First-principles data

A surface O atom (bonded to Si, and to Hf of the adsorbate; 0.2 Å below the adsorbate-free surface's top heavy atom) beside the adsorbed product of the step O-H* + HfCp2Cl2 → O-Hf(C5H5)2Cl* + HCl on α-cristobalite SiO2(101) slab with single (Q3) silanols at a coverage of 4.9 nm⁻² (surface concentration Γ = 0.61 nm⁻²) was studied in r2SCAN on r2SCAN+rVV10 geometries (remark: the product may have lower forms), where its Bader charge of O (ground state) equals -1.46 e and its Bader charge of O (with the core hole, counting its charge) equals -0.84 e.

An O atom (bonded to C and Si, and to Ru of the surface) of intact adsorbed SiMe3(OMe) on bare, unpassivated (110) RuAl (surface concentration Γ = 1.00 nm⁻²) was studied in r2SCAN on r2SCAN+rVV10 geometries (remark: at best metastable, as a reacted form is lower), where its Bader charge of O (ground state) equals -1.36 e, its Bader charge of O (with the core hole, counting its charge) equals -0.82 e and its adsorbate's gain of Bader electrons with the core hole (which overstates the charge transfer) equals 0.34.

In on Ga's site in InGaZnO4 (space group P2/m) (Ga and Zn ordered in rows, charge 0, atom: O with 4 In at 2.08 to 2.22 Å, 2.1 Å from the defect) was studied in r²SCAN, where its Bader charge of O (ground state) equals -1.29 e and its change in the Bader charge of O (from the perfect crystal) equals 0.01 e.

Within r²SCAN, the O–vacancy complex in cubic elemental tantalum (space group Im-3m) (O coordinated by 5 Ta) is found to have a Bader charge of O of -1.35 e and a Bader volume of O of 10.0 Å³.

Within r²SCAN, the (Zr_{Hf}–H_{i}) defect complex in monoclinic hafnium(IV) oxide (net charge -1 e) is found to have a Bader charge of O (mean over 2 atoms 1.9 Å from the defect's centre) of -1.28 e, a Bader charge of O (one atom 2.0 Å from the defect's centre) of -1.34 e, a Bader charge of O (one atom 2.3 Å from the defect's centre) of -1.35 e, a Bader charge of Hf (one atom 2.5 Å from the defect's centre) of 2.58 e, a Bader charge of O (one atom 2.8 Å from the defect's centre) of -1.29 e and a Bader charge of Hf (one atom 2.8 Å from the defect's centre) of 2.64 e.

The (Si_{Y}–O_{i}) defect complex in cubic yttrium sesquioxide (space group Ia-3) (charge -1, on the Y site with 6 O at 2.25 to 2.33 Å, atom: O with 1 Si at 1.63 Å and 3 Y at 2.28 to 2.30 Å, part of the defect) was studied in r²SCAN, where its Bader charge of O (ground state) equals -1.55 e and its change in the Bader charge of O (from the perfect crystal) equals -0.08 e.

An O atom (in C5H2F5O2; bonded to H and C, and to Ti of the surface; donating an H bond to O) of reacted hexafluoroacetylacetone (enol) (split into C5H2F5O2 (on Ti) and F (on Ti)) on bare, unpassivated (100) TiN (surface concentration Γ = 0.86 nm⁻²) was studied in r2SCAN on r2SCAN+rVV10 geometries (remark: other products may be lower), where its Bader charge of O (ground state) equals -1.27 e, its Bader charge of O (with the core hole, counting its charge) equals -0.79 e and its adsorbate's gain of Bader electrons with the core hole (which overstates the charge transfer) equals 0.45.

A surface O atom (bonded to Ru, and to C of the adsorbate; 1.0 Å above the adsorbate-free surface's top heavy atom) beside reacted hexafluorobutadiene (split into F (on Ru) and C4F5 (on O and Ru)) on O(2×2)/Ru(0001) surface with hcp-site O at 1/4 ML coverage (surface concentration Γ = 0.99 nm⁻²) was studied in r2SCAN on r2SCAN+rVV10 geometries (remark: other products may be lower), where its Bader charge of O (ground state) equals -1.16 e and its Bader charge of O (with the core hole, counting its charge) equals -0.73 e.

Within r²SCAN, the Sn_{Ti} defect in anatase titanium(IV) oxide (space group I4_1/amd) (charge 0, atom: O with 2 Ti at 1.96 Å and 1 Sn at 2.06 Å, 2.1 Å from the defect) is found to have a Bader charge of O (ground state) of -1.21 e and a change in the Bader charge of O (from the perfect crystal) of -0.05 e.

Within r²SCAN, oxygen on a nitrogen site at a coherent twin boundary (CTB) on (111) in cubic boron nitride (space group F-43m) (rotational twin, charge state +1) is found to have a Bader charge of O (on the site nearest the fault plane) of -1.57 e, a distance from O to its nearest atom (on the site nearest the fault plane) of 1.646 Å, a Bader charge of O (far from the fault) of -1.57 e and a distance from O to its nearest atom (far from the fault) of 1.644 Å.

Mo on Sn's site in rutile SnO2 (space group P42/mnm) (charge +2, atom: O with 1 Mo at 1.92 Å and 2 Sn at 2.17 to 2.18 Å, 1.9 Å from the defect) was studied in r²SCAN, where its Bader charge of O (ground state) equals -1.15 e and its change in the Bader charge of O (from the perfect crystal) equals 0.14 e.

Within r2SCAN on r2SCAN+rVV10 geometries, an O atom (bonded to C, and to Si of the surface) of intact adsorbed acetylacetone (enol) on clean Si(100)-p(2×2) surface with asymmetric dimers (surface concentration Γ = 0.85 nm⁻²) (remark: at best metastable, as a reacted form is lower) is found to have a Bader charge of O (ground state) of -1.40 e, a Bader charge of O (with the core hole, counting its charge) of -0.83 e and an adsorbate's gain of Bader electrons with the core hole (which overstates the charge transfer) of 0.24.

Within r²SCAN, the Bi_{Ga} defect in beta-gallium sesquioxide (charge 0, on the Ga site with 6 O at 1.94 to 2.07 Å, atom: O with 2 Ga at 1.81 Å and 1 Bi at 2.22 Å, 2.2 Å from the defect) is found to have a Bader charge of O (ground state) of -1.30 e and a change in the Bader charge of O (from the perfect crystal) of 0.00 e.

An O atom (bonded to 2 Ti at 1.87 to 1.98 Å and 1 Hf at 2.03 Å; 1.6 Å into the monoclinic HfO2(010) from the electrode's outer plane) in a stack of monoclinic HfO2(010) between TiN(001) electrodes with 7.5 more O per nm² was studied in r²SCAN (remark: one small model of the interface), where its Bader charge of O (ground state) equals -1.19 e and its gain of electrons on the atom with a core hole (in the bands within about 1 eV of the Fermi level) equals -0.01.

A surface O atom (bonded to 3 Mo, and to Ga of the adsorbate; 0.1 Å above the adsorbate-free surface's top heavy atom) beside intact adsorbed GaMe3 on p(2×1)-O/Mo(110) (0.5 ML, threefold hollow) (surface concentration Γ = 0.89 nm⁻²) was studied in r2SCAN on r2SCAN+rVV10 geometries (remark: at best metastable, as a reacted form is lower), where its Bader charge of O (ground state) equals -1.20 e and its Bader charge of O (with the core hole, counting its charge) equals -0.81 e.

A surface O atom (bonded to H and 2 Zr; donating an H bond to O; 0.1 Å above the adsorbate-free surface's top heavy atom) beside reacted H2O (split into OH (on Zr) and H (on O)) on clean m-ZrO2(-111) (surface concentration Γ = 0.75 nm⁻²) was studied in r2SCAN on r2SCAN+rVV10 geometries (remark: other products may be lower), where its Bader charge of O (ground state) equals -1.35 e and its Bader charge of O (with the core hole, counting its charge) equals -0.83 e.

An O atom (bonded to C and Hf; one of 4 alike) of gaseous tetramethoxohafnium (Hf(OMe)4) (single molecule in vacuum) was studied in r2SCAN on r2SCAN+rVV10 geometries, where its Bader charge of O (ground state) equals -1.25 e and its Bader charge of O (with the core hole, counting its charge) equals -0.70 e.

Within r2SCAN on r2SCAN+rVV10 geometries, a surface O atom (bonded to H, and to O of the adsorbate; accepting an H bond from O, donating an H bond to O; 0.9 Å above the adsorbate-free surface's top heavy atom) beside reacted atomic O (turned into HO2 (with OH from the slab, on Si)) on OH-covered 4H-SiC (0001) face (one OH per topmost silicon atom) (surface concentration Γ = 1.02 nm⁻²) (remark: an idealized termination; other products may be lower) is found to have a Bader charge of O (ground state) of -0.68 e.

An O atom (in OH; bonded to H, and to Si of the surface; donating an H bond to O) of reacted H2O2 (split into 2 × OH (on Si)) on bare NiSi(010), in the setting Pnma, whose b is the shortest axis (coverage 0.89 per nm²) was studied in r2SCAN on r2SCAN+rVV10 geometries (remark: the thin slab distorts; the surface is metastable, as it has a lower form; other products may be lower), where its Bader charge of O (ground state) equals -1.48 e, its Bader charge of O (with the core hole, counting its charge) equals -1.09 e and its adsorbate's gain of Bader electrons with the core hole (which overstates the charge transfer) equals 0.31.

The (F_{O}–V_{Zn}) defect complex in zinc monoxide (net charge -1 e) was studied in r²SCAN, where its Bader charge of O (mean over 2 atoms 4.0 Å from the defect's centre) equals -1.27 e and its Bader charge of Zn (mean over 2 atoms 4.2 Å from the defect's centre) equals 1.27 e.

Within r2SCAN on r2SCAN+rVV10 geometries, an O atom (bonded to N) of intact adsorbed NO on (111) surface of iridium with 25% of its fcc hollows occupied by oxygen in a 2×2 superstructure (surface concentration Γ = 0.98 nm⁻²) is found to have a Bader charge of O (ground state) of -0.40 e, a Bader charge of O (with the core hole, counting its charge) of -0.41 e and an adsorbate's gain of Bader electrons with the core hole (which overstates the charge transfer) of 1.04.

An O atom (bonded to 1 Al at 1.80 Å and 2 W at 2.04 to 2.05 Å; 1.7 Å into the amorphous Al2O3 from the electrode's outer plane) in a stack of a-Al2O3 between two W(110) contacts (6.2 extra O/nm²) was studied in r²SCAN (remark: one small model of the interface; the stack has a lower, rebuilt form), where its Bader charge of O (ground state) equals -1.37 e and its gain of electrons on the atom with a core hole (in the bands within about 1 eV of the Fermi level) equals -0.01.

An O atom (bonded to 3 Cu of the surface) of reacted HO2 (split into OH (on Cu) and O (on Cu)) on bare Cu(111) (coverage 1.14 per nm²) was studied in r2SCAN on r2SCAN+rVV10 geometries (remark: other products may be lower), where its Bader charge of O (ground state) equals -0.98 e, its Bader charge of O (with the core hole, counting its charge) equals -0.73 e and its adsorbate's gain of Bader electrons with the core hole (which overstates the charge transfer) equals 0.76.

Within r2SCAN on r2SCAN+rVV10 geometries, a surface O atom (bonded to H and 2 Al; donating an H bond to Cl; 2.4 Å below the adsorbate-free surface's top heavy atom) beside intact adsorbed Si(nPr)Cl3 on amorphous Al2O3 with 7.2 OH per nm² (coverage 0.90 per nm²) (remark: one small patch, and a learned potential made the glass; the surface is metastable, as it has a lower form; at best metastable, as a reacted form is lower; a bond of the surface opens) is found to have a Bader charge of O (ground state) of -1.53 e and a Bader charge of O (with the core hole, counting its charge) of -0.91 e.

An O atom (bonded to 3 Hf at 2.04 to 2.24 Å; 4.7 Å into the monoclinic HfO2(001) from the electrode's outer plane) in a stack of monoclinic HfO2(001) between Ti3AlC(001) electrodes was studied in r²SCAN (remark: one small model of the interface; the stack's own moments are left out), where its Bader charge of O (ground state) equals -1.35 e and its gain of electrons on the atom with a core hole (in the bands within about 1 eV of the Fermi level) equals 0.00.

O bound to the Ru vacancy in cubic ruthenium monosilicide (space group Pm-3m) (oxygen with 2 Si and 1 Ru in its coordination shell) was studied in r²SCAN, where its Bader charge of O equals -1.57 e and its Bader volume of O equals 10.0 Å³.

Within r²SCAN, the (H_{i}–O_{i}) defect complex in bixbyite diindium trioxide (net charge +1 e) is found to have a Bader charge of O (one atom 0.7 Å from the defect's centre) of -0.71 e, a Bader charge of O (one atom 1.7 Å from the defect's centre, the lower in value of 2 sorts there) of -1.36 e, a Bader charge of O (one atom 1.7 Å from the defect's centre, the higher in value of 2 sorts there) of -0.72 e, a Bader charge of In (one atom 2.1 Å from the defect's centre) of 1.96 e, a Bader charge of In (one atom 2.6 Å from the defect's centre) of 1.94 e and a Bader charge of O (one atom 2.6 Å from the defect's centre) of -1.28 e.

Within r²SCAN, the (O_{S}–O_{S}) defect complex in 2H-moly disulfide (2H polytype, at the measured lattice, charge 0, atom: O with 3 Mo at 2.06 Å and 1 O at 2.35 Å, part of the defect) is found to have a Bader charge of O (ground state) of -1.02 e.

an extra O atom in amorphous Ta50N32O18 (in one cell, at the highest saddle of the easiest endless path, with nearby atoms Ta 1.94, Ta 2.01, Ta 2.10 Å away) was studied in r²SCAN (remark: a learned potential made the glass), where its Bader charge of O equals -1.29 e, its rough partial volume of O equals 12.0 Å³ and its largest displacement of a host atom (one of Ta) equals 0.74 Å.

Within r²SCAN, the V_{Hf} defect in monoclinic hafnium zirconate (space group Pc) (ferroelectric orthorhombic phase with alternating (001) planes of Hf and Zr, q = -4) is found to have a Bader charge of O (one atom 2.2 Å from the defect's centre) of -1.22 e, a Bader charge of O (mean over 2 atoms 2.3 Å from the defect's centre) of -1.25 e, a Bader charge of O (mean over 2 atoms 2.4 Å from the defect's centre) of -1.28 e, a Bader charge of O (mean over 2 atoms 2.5 Å from the defect's centre) of -1.25 e, a Bader charge of Zr (mean over 2 atoms 3.3 Å from the defect's centre) of 2.66 e and a Bader charge of O (one atom 3.3 Å from the defect's centre) of -1.32 e.

A surface O atom (bonded to 2 Ti and 4 Sr; 1.9 Å below the surface's top heavy atom; one of 8 alike) of bare tetragonal SrTiO3(001), TiO2-ended was studied in r2SCAN on r2SCAN+rVV10 geometries (remark: the real surface's full reconstruction is left out), where its Bader charge of O (ground state) equals -1.27 e and its Bader charge of O (with the core hole, counting its charge) equals -0.80 e.

An O atom (in C4MoO4; bonded to C; O-C 1.14 Å; one of 2 alike) of reacted Mo(CO)6 (split into C4MoO4 (on Rh) and 2 × CO (on Rh)) on bare Rh(111) slab (surface concentration Γ = 1.01 nm⁻²) was studied in r2SCAN on r2SCAN+rVV10 geometries (remark: other products may be lower; a charge-transfer final state, so the main line may lie higher), where its Bader charge of O (with the core hole, counting its charge) equals -0.72 e and its adsorbate's gain of Bader electrons with the core hole (which overstates the charge transfer) equals 0.90.